First-principles data

Calculations on the trigonal In2NAs (11-20) surface (#156) (slab thickness = 5.8 Å) with PET-OMat-S (machine-learned potential) yield a surface energy per unit area of 0.4 J m⁻².
Calculations on the rhombohedral NbTi2ZrN4 (11-20) surface (#160) (slab thickness = 6.1 Å) with PBEsol yield a surface energy per unit area of 2.8 J m⁻².
Calculations on the rhombohedral ordered Hg0.5Zn0.5Te (11-20) surface (#160) (slab thickness = 4.4 Å) with MACE-MPA-0 (machine-learned potential) yield a surface energy per unit area of 0.1 J m⁻².
Calculations on the orthorhombic MnP (1 0 0) surface (#62) (slab thickness = 10.3 Å) with CHGNet 0.3.0 (machine-learned potential) yield a surface energy per unit area of 1.2 J m⁻².